We ran DFT-PBE on ordered Ta1.5Nb1.5Si2 (space group No. 38) (-0.8% biaxial strain in the (001) plane) and found that its longest distance from Ta to its first shell of neighbours is 2.681 Å and its strain normal to the (001) plane is 0.604 %.

When ordered Ta0.5Nb0.5Si0.75Ge0.25 (space group No. 6) (+1.5% biaxial strain in the (001) plane) is calculated with DFT-PBEsol, the longest distance from Ta to its first shell of neighbours is 3.277 Å and the strain normal to the (001) plane is -1.695 %.

When TaNb3Si3Ge (space group Pm) (+2.4% uniaxial strain along [001]) is calculated with DFT (r2SCAN), the longest distance from Ta to its first shell of neighbours is 2.805 Å and the mean transverse strain is -1.007 %.

We ran DFT (r2SCAN) on Ta6CN2 (space group C2/m) (+1.2% biaxial strain in the (001) plane) and found that its longest distance from Ta to its first shell of neighbours is 2.191 Å and its strain normal to the (001) plane is -1.265 %.